Simulation summary

- Ge(001)-(2×1):Cl surface, apart from the reacting sites, reaction GeCl4(g) → GeCl3* + Cl* (dissociative adsorption) at the two atoms of one dimer (bare Ge and bare Ge), 2.56 nm² cell: HSE06-D3(BJ)//r²SCAN+rVV10 (remark: not checked against measurements) pre-reaction adsorption energy, negative when bound -0.81 eV, E_rxn (product vs. separated reactants) -2.01 eV
- α-cristobalite SiO2(101) with 4.9 single silanols per nm², reaction Ga-O-H* + Zr(NMe2)4 → Ga-O-Zr(NMe2)3* + HNMe2 (next cycle's ligand exchange; following O-H* + GaMe3 → O-GaMe2* + CH4 and then O-GaMe2* + H2O → O-GaMe(OH)* + CH4 and then O-GaMe(OH)* + H2O → O-Ga(OH)2* + CH4; the grafted Ga is bonded to one O and one OH of the surface), 1.63 nm² cell: RPBE//r²SCAN+rVV10 (remark: not checked against measurements; includes a rearrangement of the surface; the starting surface has a lower form) reactant Ead (negative for exothermic adsorption) -0.58 eV
- NH2/NH-terminated β-Si3N4(0001) (6.0 NH2/nm², 6.0 NH/nm²), etch step (*N)SiF3 + PF3(g) → *N(PF2) + SiF4(g) (PF3 breaking the last Si-N back bond; once the site has reacted with 2 HF), 1.50 nm² cell: rev-vdW-DF2//r²SCAN+rVV10 (remark: not checked against measurements) initial-state adsorption energy Ead (negative for binding) -0.28 eV, reaction energy from separated reactants to separated products 0.04 eV, rxn energy (sep. reactants → sep. products, best site found) -0.16 eV, final-state energy relative to the separated reactants (products still adsorbed) -0.13 eV
- Si(100)-(2×1), with one H on each dimer atom, etch step (*Si)2(*SiH)SiH + I(g) → (*Si)2(*SiH)Si• + HI(g) (I• taking H), 1.18 nm² cell: RPBE//r²SCAN+rVV10 (remark: not checked against measurements; the gas has taken charge in one state, which semilocal DFT tends to put too low; without the halogen atom's spin-orbit coupling) initial-state adsorption energy Ead (negative for binding) -0.08 eV